[TASK] NaInSe2 (space group R-3m), on the lattice of NaInS2: me* = 0.37 m0
[LDA] antifluorite Na2Se (space group Fm-3m), at 1 GPa: me* = 0.22 m0